DFT results

At the MACE-MPA-0 (machine-learned potential) level, HfZrTi2O8 [Pm, monoclinic] shows a V/N of 11.2 A^3/atom.